[DFT (PBEsol)] TiO₂/SnO₂ superlattice (rutile phase, (001) stacking), 7/1 cation-layer stacking, stress-free (remark: not checked against measurements): formation energy from 0.875 rutile TiO₂ and 0.125 rutile SnO₂ = 36.1 meV per formula unit